Simulation summary

[r²SCAN] Mg2ScZn (F-43m), neutral Mg vacancy (next to 4 Mg and 4 Zn), 32-atom host supercell: density of states within about 0.4 eV of the Fermi level = 0.405 states/eV per atom